At the transition-state theory with Eckart tunneling on PW6B95-D3(BJ)//ωB97X-D3(BJ) level, the oxidative addition Ni(CO)3(g) + H2S(g) → NiH(SH)(CO)3(g) (remark: the same calculation in ωB97M-V missed its lab check on rates; may be far slower at low pressure) shows a log10 k_HPL at 100 °C (k in cm³/molecule/s) of -27.2, a log10 k_HPL at 200 °C (k in cm³/molecule/s) of -24.1, a log10 k_HPL at 300 °C (k in cm³/molecule/s) of -22.1 and a log10 k_HPL at 400 °C (k in cm³/molecule/s) of -20.7.

According to HSE06 on r2SCAN geometries, a Ga atom (bonded to 5 O; 3.61 Å from the defect) at an O vacancy (charge +2; the missing O was bonded to 3 In; nearest metals In at 2.4 Å, In at 2.6 Å, In at 2.8 Å, In at 2.8 Å and Ga at 2.9 Å) in amorphous In-Ga-O with In:Ga = 3:1 (remark: such values missed their lab check; a learned potential made the glass; the sign means little, as η is near 1) has a ⁷¹Ga quadrupolar coupling constant C_Q of 21.4 MHz.

At the ωB97M-V/SMD//B3LYP-D4 level, the reaction intermediate for Si–O bond cleavage by OH⁻ in the SiO2 cluster model Si(OSiH3)F2-OSiH3 in aqueous solution (2 further explicit waters, etchant at 1 mol/L, associative path; at this point: adduct) shows a WBI of the Si–O bond to the leaving group of 0.64, a net atomic charge of the silicon centre from intrinsic atomic orbitals of 1.94 e and a charge of the departing O atom in the intrinsic atomic orbital basis of -1.01 e.

At the HSE06 on r2SCAN geometries level, an O atom (bonded to 1 In, 1 Ga and 1 Zn; 3.29 Å from the defect) at an O vacancy (charge 0; the missing O was bonded to 1 In, 2 Ga and 1 Zn; nearest metals Ga at 1.5 Å, Zn at 1.8 Å, In at 2.3 Å, Ga at 2.8 Å and Zn at 3.1 Å) in amorphous In-Ga-Zn-O (In:Ga:Zn = 1:4:1) (remark: such values missed their lab check; a learned potential made the glass) shows a ¹⁷O NMR quadrupolar coupling parameter C_Q of 4.63 MHz.

At the DD-r2SCAN level, Sn replacing Cd in CdTe (cadmium telluride) (most favourable atomic arrangement for each defect charge) (remark: not checked against measurements) shows a (2+/+) CTL above the VBM of 0.74 eV, a dε(+2/+1)/dP, referenced to the VBM of -3 meV/GPa and a linear pressure coefficient of E_CBM − ε(+2/+1) of 87 meV/GPa. In experiments on CdTe (F-43m), the defect level above the valence band is 0.8 eV (for Sn, deep donor, Sn2+/3+ level).

At the r2SCAN with a full core hole level, an O atom (neighbours Ga at 1.89 Å (which has 4 O), Zn at 1.96 Å (4 O), Zn at 2.08 Å (5 O), Zn at 2.23 Å (4 O)) in amorphous Ga-Zn-O with Ga:Zn = 1:5 (undefected host, quenched structure no. 3, broadening width 1 eV, energies corrected to reproduce the experimental peak in ZnO) (remark: not checked against measurements; a learned potential made the glass) shows an O K-edge σ_abs at peak 1 of 2 of 1.37 Mb and an O K-edge absorption cross section at the 2nd of 2 peaks of 0.43 Mb.

According to r2SCAN+rVV10, (0001)-oriented wurtzite Al0.67Sc0.33N between shorted (110)-oriented molybdenum electrodes (8 cation planes thick, ordered alloy with zigzag chains of the rarer cation, bcc Mo strained to fit the film, single domain, with In in place of all the outermost cations at its top interface) (remark: not checked against measurements; an interface reacted; such voltages were far off in lab checks, mostly with the wrong sign) has a built-in bias from the top-minus-bottom electron barrier difference at zero electric displacement of 0.17 V.

At the DFT-r2SCAN level, Si migration by the vacancy mechanism in AuAl2 (space group Fm-3m) (on Al's site, paired with a vacancy of Al) (remark: not checked against measurements; activation energies built on it missed their lab check) shows an E_m (3D) of 1.34 eV and an E_saddle,max (solute hops) − E_min (solute–vacancy pair) of 1.34 eV.

According to r2SCAN ΔSCF, an O atom (neighbours Ga at 1.85 Å (which has 4 O), Ga at 1.90 Å (5 O), In at 2.11 Å (5 O); 2.6 Å from the defect) at an O vacancy (charge +2; the missing O was bonded to 3 Ga; nearest metals Ga at 1.8 Å, Ga at 2.1 Å, Ga at 2.8 Å, In at 3.1 Å and Ga at 3.5 Å) in amorphous In-Ga-O with In:Ga = 1:2 (remark: not checked against measurements; a learned potential made the glass; without the cell's charged background, about 0.2 eV higher per unit of positive charge) has an O 1s chemical shift in binding energy, referenced to the average of all O sites in the defect-free film of 0.26 eV.

At the PBEsol on HSE06 geometries level, a defect pair of Ti replacing Hf and Zr replacing Hf in ferroelectric orthorhombic hafnium oxide (charge +1, spin 1/2, about C1 symmetry, nucleus: Hf with 7 O at 2.02 to 2.22 Å, 3.16 Å from the atom with the most spin) (remark: a lower, rearranged state exists; the electron may be partly the host's own) shows a local spin population from Voronoi analysis of -0.004 electrons.

At the DFT-r2SCAN level, an O atom (bonded to 1 In, 1 Ga and 2 Zn; 3.62 Å from the defect) at interstitial H (charge +1; as a hydroxyl; nearest metals Zn at 2.3 Å, Zn at 2.4 Å, Zn at 2.6 Å, In at 2.8 Å and Zn at 3.0 Å) in amorphous In-Ga-Zn oxide (In:Ga:Zn = 5:1:3) (remark: not checked against measurements; a learned potential made the glass; without the cell's charged background, about 0.2 eV higher per unit of positive charge; with the core hole its sign may differ) shows an initial-state O 1s core-level binding energy shift relative to the O average in the defect-free film of 0.07 eV and an O 1s BE shift (initial state only, same atom, defective minus pristine) of 0.28 eV.

At the rev-vdW-DF2 level, the formation of C5H5* and SiI* from cyclo[CH(SiI)CHCHCHCH]* on silicon-terminated HfSi(210) (axis convention b < c < a) (remark: the saddle has no imaginary mode on a rigid slab) shows a Si–C distance in the transition state, breaking bond of 2.09 Å, a net QTAIM charge on the adsorbate in the transition state of -0.80 e and a zero-point energy contribution to the forward activation barrier of -0.02 eV.

According to r2SCAN with HSE06 band edges, Re replacing Al in Al7BN8 (space group #8) (atomically ordered alloy, substitution at the 4b Wyckoff site, 4 neighbouring N atoms, average site–N distance 1.90 Å) (remark: spin-orbit coupling matters here, and is left out; less sure for a partly filled d or f shell; the host's gap may be too narrow) has a (2+/+) CTL above the VBM of 2.51 eV, a (2+/+) CTL below the CBM of 2.58 eV, a (+/0) CTL above the VBM of 3.17 eV, a (+/0) CTL below the CBM of 1.92 eV, a (0/−) CTL above the VBM of 3.50 eV and a (0/−) CTL below the CBM of 1.58 eV.

At the DD-r2SCAN level, Rh on Ga's site in zinc-blende GaP (space group F-43m) (net spin 1 μB at charge +1 and 0 μB at charge 0) (remark: the spin is unsure; a lower electronic state was found; the carrier changes its orbital on the way; such barriers missed their lab check, and real ones can be far lower) shows a ΔE_b for h⁺ capture (Marcus), initial charge state 0 of 0.11 eV.

At the PBEsol on r2SCAN geometries level, Ni in solid solution in RuSi (ruthenium monosilicide) (space group #221) (Δμ_i ≤ 0 and vacancy E_f ≥ 0 as the only bounds on the rich limits, no limits from other compounds) (remark: not checked against measurements) shows an equilibrium E_a for interstitial diffusion from the ground-state site, Ru-rich of 5.75 eV and an equilibrium E_a for interstitial diffusion from the ground-state site, Si-rich of 6.00 eV.

According to r2SCAN with half a core hole, an O atom (neighbours Zn at 1.91 Å (which has 4 O), Zn at 2.00 Å (4 O), Zn at 2.01 Å (4 O), In at 2.13 Å (4 O); 2.89 Å from the defect) at an O vacancy (charge 0; the missing O was bonded to 1 In and 2 Zn; nearest metals Zn at 1.4 Å, Zn at 1.7 Å, In at 1.9 Å, Zn at 3.4 Å and Zn at 3.5 Å) in amorphous In-Zn-O with In:Zn = 1:1 (broadening width 1 eV, energies corrected to reproduce the experimental peak in ZnO) (remark: such values missed their lab check; a learned potential made the glass) has an O K-edge XANES onset energy at σ = 0.25 Mb of 531.99 eV, an O K-edge XAS centroid (528–548 eV) of 538.84 eV, an O K-edge XAS peak position (1st of 2 peaks) of 534.8 eV and a hν at the 2nd of 2 O K-edge absorption maxima of 537.5 eV.

At the RPBE on r2SCAN geometries level, vacancy-assisted La migration in Ag (silver) (space group #225) (substitutional on the Ag site, paired with V_Ag) (remark: not checked against measurements) shows an E_m (3D) of 0.45 eV, an E_saddle,max (solute hops) − E_min (solute–vacancy pair) of 0.12 eV and a solute–vacancy binding enthalpy at 0 K (positive when the pair is bound) of 0.28 eV.

According to transition-state theory on HSE06-D3(BJ)//r2SCAN+rVV10, the reaction CH3* + H* → CH4(g) (recombinative desorption) at facing atoms of two dimer rows (Ge-CH3 and Sn-H) on otherwise H-covered Ge(001) with a (2×1) reconstruction (surface supercell of 2.56 nm²) (remark: r2SCAN+rVV10 missed its lab check on barriers) has a base-10 logarithm of the barrier-crossing rate constant in s⁻¹ at 300 °C of -5.9, a base-10 logarithm of the barrier-crossing rate constant in s⁻¹ at 400 °C of -3.0 and a base-10 logarithm of the barrier-crossing rate constant in s⁻¹ at 500 °C of -0.9.

At the r2SCAN+rVV10//rev-vdW-DF2 level, atomic O coadsorbed with 5.9 preadsorbed Cl atoms per nm² on Ru(0001) (A = 1.02 nm²) (remark: the same calculation in rev-vdW-DF2 missed its lab check on clean surfaces) shows a formation energy ΔE_f with respect to gaseous H2O and H2 of -0.16 eV and a ΔE_ads relative to the clean surface (positive = weaker adsorption) of 0.56 eV.

At the HSE06 on r2SCAN+rVV10 geometries level, polar orthorhombic ZrO2 (space group 29) with cation-site Er at 6.25% and compensating O vacancies on 1.56% of the O sublattice ((111) film, ε_xx = ε_yy = +2%, single SQS cell (Zr30Er2O63), lowest unconstrained switching pathway found, 32 f.u. switched) (remark: 4f levels left out) shows a calculated band gap (at the transition state) of 5.15 eV.

According to DFT-HSE06, an O vacancy with added H near the interface of HfO2/SiO2 on Si(001) (0.1 Å into the amorphous SiO2 from interface 1, the upper (001) face of Si against SiO2) (remark: one site in one model; this method missed its lab check) has an A_iso(29Si) of the atom with the highest spin population, q = 0 of -390.0 MHz.

According to r2SCAN+rVV10, the band of the O-H stretch of weakly hydrogen-bonded OH bonded to Si (the lower in wavenumber of 2 such; 2 modes per cell) at the reacting site after the step Zn-O-H* + HfCl4 → Zn-O-HfCl3* + HCl (earlier: ZnMe2 binds at O-H and loses Me as CH4, then H2O replaces the grafted group's Me with OH, releasing CH4) on α-cristobalite SiO2(101) surface with 4.9 single silanol groups per nm² (simulation cell of 1.6 nm²) (remark: the product may have lower forms) has a mean internuclear distance r of the bonds taking part in the stretch of 0.968 Å, a Cartesian IFC between the bonded atoms in the bond direction of 47.1 eV/Å² and a length of the H···Cl or H···O hydrogen bond of 2.38 Å.

At the DFT-r2SCAN level, an O atom (bonded to 2 Ga and 1 Zn; 2.73 Å from the defect) at interstitial H (charge -1; as a hydroxyl; nearest metals Ga at 2.4 Å, Zn at 2.4 Å, In at 2.7 Å, Ga at 3.0 Å and Ga at 3.0 Å) in amorphous In-Ga-Zn-O (In:Ga:Zn = 1:3:2) (remark: not checked against measurements; a learned potential made the glass; metals trap two of the electrons, and in HSE06 such forms are almost never as stable as charge +1; without the cell's charged background, about 0.2 eV higher per unit of positive charge; with the core hole its sign may differ) shows an initial-state O 1s core-level binding energy shift relative to the O average in the defect-free film of 0.09 eV and an O 1s BE shift (initial state only, same atom, defective minus pristine) of 0.00 eV.

According to RPBE ΔSCF on r2SCAN+rVV10 geometries, a surface Co atom (bonded to 9 Co, and to N of the adsorbate; 0.2 Å above the adsorbate-free surface's top heavy atom) beside intact adsorbed HNMe2 on bare Co(0001) (coverage 1.19 per nm²) (remark: its lab check passed, but had no case like this; about the mean of a spin-split line) has a Co 2p3/2 binding energy shift relative to the substrate peak of -0.11 eV.

At the r2SCAN+rVV10 level, Ta(NtBu)(NEt2)3 adsorbed on a free monolayer of WSe2 (molecularly adsorbed at 0.66 per nm²) shows a Bader net charge on the adsorbed molecule or its fragments of -0.02 e and an E_vac(after adsorption) − E_vac(before adsorption) of -0.23 eV.

According to DFT-r2SCAN, Sc on Hf's site next to Sr on Hf's site in HfZrO4 (space group Pc) (polar orthorhombic phase, Hf and Zr in alternate (001) planes, charge -1, atom: Sc with 8 O at 2.00 to 2.71 Å, part of the defect) has a ground-state Bader charge of Sc of 2.09 e.

At the HSE06 on r2SCAN geometries level, an O atom (neighbours Ga at 1.84 Å (which has 3 O), Zn at 1.88 Å (3 O), Zn at 1.97 Å (4 O); 2.92 Å from the defect) at an O vacancy holding one H (charge 0; as H on metal; the missing O was bonded to 3 Ga; nearest metals Ga at 2.2 Å, Ga at 2.3 Å, Ga at 2.4 Å, Ga at 2.7 Å and Zn at 3.0 Å) in amorphous Ga-Zn-O with Ga:Zn = 2:1 (remark: a learned potential made the glass; this form is never the stable one in HSE06) shows a s-like net spin within the atom's PAW radius of 0.007 electrons and a spin-up minus spin-down p occupancy of the atom's PAW sphere of 0.078 electrons.

At the DD-r2SCAN level, an aluminum–nitrogen divacancy in AlN (aluminum nitride) (spin magnetic moments of 0 and 1 μB in charge states 0 and -1, respectively) (remark: a lower electronic state was found; such values missed their lab check) shows a vertical emission energy for radiative electron capture at charge state 0 of 2.34 eV, a Franck-Condon photoionization energy for electron release from charge -1 of 5.13 eV, a vertical emission energy for radiative hole capture at charge state -1 of 1.52 eV and an E_abs for hole photoemission to the valence band from q = 0 (vertical) of 4.31 eV.

According to harmonic transition-state theory on RPBE//rev-vdW-DF2, the reaction Ni(dmap)2* → Ni(CH3N(CH3)CHCH(CH3)O)(dmap)* + H* on Ni/Si-terminated NiSi(111) precovered with 3.9 CH3 per nm² (1.54 nm² cell, dmap: 1-dimethylamino-2-propoxide) (remark: the layer rearranges into a higher form than its reference, and a lower one may exist; may be too fast, as any rise to the separated fragments isn't counted) has a log10 of the reactive sticking probability at 300 °C, assuming no blocking by the layer of -22.9.

At the HSE06 on r2SCAN geometries level, an In atom (with a share of the trapped electrons; neighbours O at 2.08, 2.16, 2.16 and 2.51 Å; nearest metal Ga at 2.71 Å; 1.9 Å from the defect) at an O vacancy (charge 0; the missing O was bonded to 2 In and 2 Ga; nearest metals In at 1.9 Å, Ga at 1.9 Å, Ga at 2.4 Å, In at 2.4 Å and In at 3.6 Å) in amorphous In-Ga-Zn-O (In:Ga:Zn = 2:3:1) (remark: such values missed their lab check, which had only other elements; a learned potential made the glass) shows a ¹¹⁵In nuclear quadrupole coupling constant (C_Q) of -209 MHz and a quadrupolar asymmetry parameter η_Q of 0.49.

At the r2SCAN+rVV10 level, wurtzite ZnO with S on 8.33% of the anion sites (stress-free, Zn48O44S4 cell, single domain) (remark: not checked against measurements) shows an elastic stiffness C11 of 199 GPa, an elastic stiffness C12 of 122 GPa, an elastic stiffness C13 of 110 GPa, an elastic stiffness C33 of 218 GPa and an elastic stiffness C44 of 36 GPa.

At the DFT-PBEsol level, B1-phase GaN with Be occupying 8.33% and Zr occupying 8.33% of cation sites (relaxed lattice parameters and positions (zero stress), one Ga40Be4Zr4N48 SQS, no configurational averaging) (remark: not checked against measurements) shows a cell parameter a of 4.259 Å.